Computed values

Formula, Case, Theory, Remark, Result
glassy In2O3-ZnO-SnO2 (molar ratio 29.9:46.8:23.4), -, r2SCAN with HSE06's shift, a learned potential made the glass, n (λ = 633 nm) 2.128
amorphous As16Se78Te6, -, r2SCAN+rVV10, a learned potential made the glass, mass density (ρ) 4.420 g/cm^3; Young's modulus E 12.670 GPa; mean coordination number 2.180; average bond length d_avg 2.420 Å; ΔEf 0.049 eV/atom
glassy Al25Hf12.5O62.5, "aluminum-site titanium, arithmetic mean over sites", HSE06, this method failed its lab check; a learned potential made the glass, Hubbard correlation energy U_eff of the center with charge 0 1.60 eV
amorphous Si53B34H13 at 2.191 g/cm³, -, r2SCAN+rVV10, a learned potential made the glass; this method failed its lab check; its conductivities tend to be low, thermal conductivity at 600 K from Allen-Feldman theory 0.688 W m⁻¹ K⁻¹
glassy Si0.6Al0.4O1.67N0.09, -, r2SCAN+rVV10, a learned potential made the glass; this method failed its lab check; its conductivities tend to be low, diffuson thermal conductivity (Allen-Feldman) at 300 K 0.991 W m⁻¹ K⁻¹; Dth at 300 K 0.523 mm²/s
"glassy Al2O3–SiO2–La2O3 (48.4 mol% Al2O3, 36.1 mol% SiO2, 15.6 mol% La2O3)", -, r2SCAN+rVV10, a learned potential made the glass, Cahill–Pohl κ_min at 300 K 1.1 W m⁻¹ K⁻¹; Cahill-Pohl minimum thermal conductivity at high temperature 1.2 W m⁻¹ K⁻¹; longitudinal sound velocity 5.82 km s⁻¹; vT 3.15 km s⁻¹
amorphous InGaZnO4, In on Ga's site, HSE06, this method missed its lab check; a learned potential made the glass; only 2 of 6 sites gave a value, "trap level σ over sites (vertical transition -2 → -1, energies from Ev) 0.04 eV"
glassy Mg0.5Si0.5O0.81N0.46, -, a learned potential, -, mass density (ρ) 2.807 g/cm^3; number density 84.157 atoms/nm³; cation coordination number (average) 4.393